Computed values

Crystal, Space group, Functional, Mean atomic volume [Å³/atom]
Sc2TeS, P63/mmc, MACE-MPA-0 (machine-learned potential), 21.2